crystal  space group  system  functional  remark  result
Nb1 S8 Se2 Sn4  #156  +1.5% [11-20]/[0001] shear strain  rev-vdW-DF2  -  N(E) within ~0.4 eV of EF 0.180 states/eV per atom; E_strained − E_unstrained 0.183 meV/atom; shearing stress (τ) 0.168 GPa
Ca3 Ge6 Mg1  #6  -  vdW-DF-cx  -  N(E) within ~0.2 eV of EF 0.176 states/eV per atom
ordered Ir2Te1.25S1.75  #1  +2.4% (001) biaxial strain, out-of-plane dimension fixed  PBE0-1/3  doubtful  E_onset (α = 10 μm⁻¹) 2.107 eV; R(589 nm) 44.41 %; refractive index at a wavelength of 589 nm 4.952; k (589 nm) 0.459; refractive index at a wavelength of 193 nm 2.075; k (193 nm) 2.245
AuSi4  Ccce  -  HSE03  -  cell volume per atom 16.1 Å3/atom
Ba4 Na1 O12 Ta3  #229  +1.5% [110]/[001] shear strain  r2SCAN+rVV10  -  E_strained − E_unstrained 0.853 meV/atom; shearing stress (τ) 1.297 GPa
C3H3N7Se3  #2  -  rVV10  -  cell volume per atom 13.9 Å3/atom
Ir1 La1 O6 Sb1  #149  -  SevenNet-l3i5 (machine-learned potential)  -  heat of formation -1.80 eV atom⁻¹
Sc3InAl2N6  Amm2  -2.4% uniaxial strain along [010]  HSE06  -  theoretical Eg^dir 1.885 eV; E_strained − E_unstrained 6.238 meV/atom; uniaxial stress σ (positive in tension) -7.947 GPa
C8H6I4  #2  -  r2SCAN+D3(BJ)  without LO-TO splitting  maximum zone-center phonon frequency (no LO-TO splitting) 3183 cm-1
ordered Zn0.75Hg0.25S0.75Te0.125Se0.125  #44  under biaxial strain of -1.6% in the (001) plane  HSE06  -  cell volume per atom 22.5 Å3/atom
SnMoS2Te2  P-6m2  -  BEEF-vdW  -  lowest q = 0 optical phonon frequency ν_opt (minus sign if imaginary) -82.42 cm-1
O3 Sr1 Zn2  #71  -  HSEsol  -  bulk elastic modulus 142 GPa
Pt2Pd8MgInGe2  I4/mmm  -  PBEsol  -  N(E) within ~0.4 eV of EF 0.642 states/eV per atom
La4 O8 Si1  #12  -  r²SCAN  -  conduction-band effective mass 0.63 m0
Hg3 Ir2 Sc3  #189  -  HSE06  -  C33 189.3 GPa; C44 47.23 GPa; Hill-averaged Poisson ratio 0.309; longitudinal sound speed in the polycrystalline material 3.844 km/s; vt (polycrystal) 2.023 km/s; elastic-constant Debye temperature TD 250.7 K
S1 Si1 Zn1  #156  -  rev-vdW-DF2  -  density 4.168 g/cm^3; average nearest-neighbor distance 2.511 Å; lattice constant a 3.437 Å; c lattice constant 4.887 Å; average distance from the Zn site to its 12 nearest neighbors 3.028 Å
Zn4SeSTe2  Aem2  -  DD-RSH-CAM  -  theoretical E_gap 2.56 eV
Cu3 In8 Ir1  #221  -  LDA  doubtful  N(E) within ~0.4 eV of EF 0.401 states/eV per atom
ordered Sn0.5Ge1.5Pb5  #160  -  r²SCAN  -  heat of formation 0.21 eV atom⁻¹
Hf2CN  C2/m  -  PBEsol  -  cell volume per atom 11.8 Å3/atom
Mo1 Sn2  #70  -  HSE06  -  theoretical E_gap 0.00 eV
Ga5 H9  #107  -  HSEsol  -  theoretical E_gap 3.31 eV
Co2 Ga2 Sr1  #70  -  HSE06  doubtful: it includes the strain energy of another functional's geometry  heat of formation 0.03 eV atom⁻¹
Li3 Te4 V1  #215  -  PBEsol  -  cell volume per atom 33.8 Å3/atom